r²SCAN gives BeGaAlSe₄ (space group I4̄, #82) a magnitude of the Ga quadrupole coupling constant of 0.432 MHz, a highest Ga NQR frequency of 0.216 MHz, a principal component of the electric field gradient at the aluminum site of -0.053 ×10²¹ V/m², an EFG asymmetry parameter η at the Al site of 0.00, a magnitude of the Al quadrupole coupling constant of 0.186 MHz and a highest Al NQR frequency of 0.056 MHz. r²SCAN+rVV10 predicts that K₂ThBr₆ (space group P2₁/c, #14) has a magnitude of the Th quadrupole coupling constant of 363 MHz and a highest Th NQR frequency of 103 MHz. r²SCAN gives TlWSbO₆ (space group Ima2, #46) a magnitude of the Sb quadrupole coupling constant of 57.8 MHz and a highest Sb NQR frequency of 16.8 MHz. r²SCAN predicts that TiVIn₂ (space group P4/mmm, #123) has a magnitude of the V quadrupole coupling constant of 1.14 MHz, a highest V NQR frequency of 0.244 MHz, a principal component of the electric field gradient at the indium site of -11.7 ×10²¹ V/m², an EFG asymmetry parameter η at the In site of 0.00, a magnitude of the In quadrupole coupling constant of 218 MHz and a highest In NQR frequency of 36.4 MHz. r²SCAN+rVV10 gives BaCaF (space group P4/nmm, #129) a magnitude of the Ca quadrupole coupling constant of 1.38 MHz, a highest Ca NQR frequency of 0.297 MHz, a principal component of the electric field gradient at the fluorine site of 0.29 ×10²¹ V/m² and an EFG asymmetry parameter η at the F site of 0.00. r²SCAN predicts that TiTa2Ru3 (space group P4/mmm) has a magnitude of the Ta quadrupole coupling constant of 167 MHz and a highest Ta NQR frequency of 35.7 MHz. r²SCAN gives SrPtZn₂Ga (space group Imm2, #44) a magnitude of the Ga quadrupole coupling constant of 10.3 MHz and a highest Ga NQR frequency of 5.39 MHz. r²SCAN gives LaTi₂Co₂ (space group I4/mmm, #139) a magnitude of the Ti quadrupole coupling constant of 30.5 MHz, a highest Ti NQR frequency of 6.54 MHz, a principal component of the electric field gradient at the cobalt site of -3.61 ×10²¹ V/m², an EFG asymmetry parameter η at the Co site of 0.00, a magnitude of the Co quadrupole coupling constant of 36.7 MHz and a highest Co NQR frequency of 7.87 MHz. r²SCAN+rVV10 gives SrMn₂Sb₂ (space group P3̄m1, #164) a magnitude of the Mn quadrupole coupling constant of 8.66 MHz, a highest Mn NQR frequency of 2.60 MHz, a principal component of the electric field gradient at the antimony site of -1.67 ×10²¹ V/m², an EFG asymmetry parameter η at the Sb site of 0.00, a magnitude of the Sb quadrupole coupling constant of 21.9 MHz and a highest Sb NQR frequency of 6.57 MHz. r²SCAN gives ScTiFeSi2 (space group C2/m) a magnitude of the Ti quadrupole coupling constant of 21.4 MHz, a highest Ti NQR frequency of 4.29 MHz, a principal component of the electric field gradient at the iron site of 3.75 ×10²¹ V/m² and an EFG asymmetry parameter η at the Fe site of 0.24. r²SCAN predicts that Y₄NiIn (space group F4̄3m, #216) has a magnitude of the In quadrupole coupling constant of 206 MHz and a highest In NQR frequency of 34.3 MHz. r²SCAN+U gives KCeCu₂Cl₈ (space group P1̄, #2) a magnitude of the Cu quadrupole coupling constant of 44.6 MHz and a highest Cu NQR frequency of 22.4 MHz.